Computed values

Within optB88-vdW, BiSbO2Te2 [No. 65] (P = 6 GPa) is found to have an average DOS within approximately ±0.2 eV of the Fermi level of 0.334 states/eV per atom.